KCu3MnS4 (P-43m) was studied in SCAN, where its electronic density of states near the Fermi level (within about 0.2 eV) equals 0.578 states/eV per atom, its degree of spin polarisation around EF equals 100 % and its highest spin magnetic moment among all atomic sites equals 2.996 Bohr magnetons.
Li4Tl2CS (R-3m) was studied in GGA-PBE, where its D_calc equals 5.460 g/cm³, its mean NN distance equals 2.502 Å, its lattice constant a equals 3.839 Å, its unit cell dimension c equals 34.36 Å and its ⟨d⟩ from the S site to its 8 NNs equals 2.425 Å.
Ba3CdP2O (P4/mmm) was studied in GGA-PBE, where its lattice constant a equals 4.600 Å, its unit cell dimension c equals 10.85 Å, its D_calc equals 4.356 g/cm³ and its mean NN distance equals 2.576 Å.
Within LAK, NaLaHfSnO6 (F-43m) (remark: doubtful: it includes the strain energy of another functional's geometry) is found to have an enthalpy of formation of -3.0 eV/atom.